Computed values

Crystal, Symmetry, System, observed, Theory, Theoretical band gap [eV]
Cu, "Fm-3m, No. 225", biaxially strained by +2.25% in the (001) plane, "unstrained Cu (Fm-3m): band gap = 0 eV (a metal, no gap)", PBEsol, 0.0